Task: estimate the DFT-PBEsol result for Mn substituting for Mo in TaMoN2 in P-3m1 (1 in 9).
Answer: substitution energy 0.78 eV

Q: What does rev-vdW-DF2 give for Sb substituting for S in Pt3S2Se4 in C2/m (1 in 6) (remark: doubtful: it includes the strain energy of another functional's geometry)?
A: The substitution energy is 0.58 eV.

Task: estimate the MACE-MPA-0 (machine-learned potential) result for a substitutional P impurity at the In site in InGaO$_3$ in #161 (site fraction 1/8).
Answer: substitution energy 2.02 eV

Q: What does MACE-MPA-0+D3(BJ) (machine-learned potential) give for a substitutional Sn impurity at the Al site in ordered Al$_{0.5}$Ga$_{0.5}$H$_3$ in #74 (site fraction 1/4)?
A: The substitution energy is 1.72 eV.

Task: estimate the AM05 result for Zn substituting for In in Cu2GaInO4 in P-3m1 (1 in 4) (remark: doubtful: it includes the strain energy of another functional's geometry).
Answer: substitution energy 0.53 eV

Q: What does r²SCAN+rVV10 give for a substitutional Br impurity at the Se site in SnGe$_2$SeTe$_2$ in #156 (site fraction 1/4) (remark: doubtful: it includes the strain energy of another functional's geometry)?
A: The substitution energy is 0.50 eV.

Q: What does AM05 give for a substitutional Ni impurity at the Si site (site 3 of 3) in ordered Zr$_{0.25}$Ti$_{0.75}$Si in #36 (site fraction 1/16) (remark: doubtful: it includes the strain energy of another functional's geometry)?
A: The substitution energy is 0.98 eV.

Q: What does PBE+D3(BJ) give for a substitutional P impurity at the S site (next to 3 Zr) in ZrVS$_4$ in #187 (biaxial ε$_∥$ = +1% on (0001), doping level 1/16)?
A: The substitution energy is 2.50 eV.